ωB97M-V//r2SCAN+rVV10 gives a full inhibitor layer of butyltrihydroxysilane (bound by Si(nBu)(OH)3 → SiC4H11O3* + H*, opening a bond of the surface) on methylated a-SiO2 slab modeling SiOCH, bearing 2.8 Si-CH3 groups and 1.4 OH groups per nm² (1.45 nm² cell, 2.8 molecules per nm²) (remark: r2SCAN+rVV10 missed its lab check on layers' densities and losses; one patch of a glass that a learned potential made; the slab may have a lower form) a mean ΔE_rxn per molecule of -1.65 eV and an energy change on re-adsorption of the most loosely bound inhibitor molecule of -1.66 eV.
ωB97M-V//r2SCAN+rVV10 gives a full inhibitor layer of hexafluoroacetylacetone (enol) (bound by Hhfac + OH* → C5HO2F6* + H2O) on amorphous Al2O3 with 7.2 OH per nm² (1.11 nm² cell, 2.7 molecules per nm²) (remark: r2SCAN+rVV10 missed its lab check on layers' densities and losses; one patch of a glass that a learned potential made; the slab has a lower form) a mean ΔE_rxn per molecule of -0.65 eV and an energy change on re-adsorption of the most loosely bound inhibitor molecule of 0.03 eV.
r2SCAN+rVV10 gives a full inhibitor layer of CF3COOH (bound by CF3COOH → C2O2F3* + ½ H2) on bare Cu(111) surface (1.48 nm² cell, 6.1 molecules per nm²) (remark: this method missed its lab check on layers' densities and losses) a mean ΔE_rxn per molecule of -1.04 eV and an energy change on re-adsorption of the most loosely bound inhibitor molecule of -1.06 eV.
RPBE//r2SCAN+rVV10 gives a full inhibitor layer of hexamethyldisilazane (bound by SiMe3(NHSiMe3) → Si2C6H18N* + ½ H2) on bare W(110) (1.48 nm² cell, 2.0 molecules per nm²) (remark: r2SCAN+rVV10 missed its lab check on layers' densities and losses; a molecule has in effect broken) a mean ΔE_rxn per molecule of 1.30 eV.